Q: What does DD-PBE0 on HSE06 geometries give for Fe on Ga's site next to Sc on Ga's site in wurtzite GaN [P63mc] (charge +1, spin 2, about C1 symmetry, nucleus: Ga with 4 N at 1.93 to 2.01 Å, 3.15 Å from the atom with the most spin)?
A: The CQ(⁶⁹Ga) is 22.6 MHz and the local spin population from Voronoi analysis is 0.006 electrons.

Q: What does DD-PBE0 on HSE06 geometries give for a nearest-neighbor Al_Ga–Be_Ga pair in monoclinic gallium oxide (charge 0, spin 1/2, on the Ga site with 4 O at a mean 1.84 Å and the Ga site with 6 O at a mean 2.00 Å, about C1 symmetry, nucleus: Ga with 6 O at 1.92 to 2.08 Å, 2.08 Å from the atom with the most spin, the lower in isotropic coupling's size of 2 such)?
A: The CQ(⁶⁹Ga) is 20.4 MHz and the local spin population from Voronoi analysis is -0.007 electrons.